First-principles data

rutile tin(IV) oxide [P4₂/mnm], In–In complex (In_Sn–In_Sn), charge +1, spin 3/2, about C1 symmetry, nucleus: Sn with 6 O at 2.01 to 2.17 Å, 3.79 Å from the atom with the most spin
functional: HSE06
remark: a lower, rearranged state exists; a state with opposed spins is lower; the ground state is unsure; the isotropic part lacks core polarization
¹¹⁹Sn isotropic hyperfine parameter: 37.4 MHz
A_dip(¹¹⁹Sn) (A∥ = A_iso + 2A_dip): 1.84 MHz